When Ba2LiMg2N3 (P6_3/mmc, hexagonal) is calculated with r2SCAN meta-GGA, the average volume per atom is 16.1 Å³/atom.

We ran r2SCAN meta-GGA on As2CaHfPt2 (P6_3/mmc, hexagonal) and found that its average volume per atom is 19.6 Å³/atom.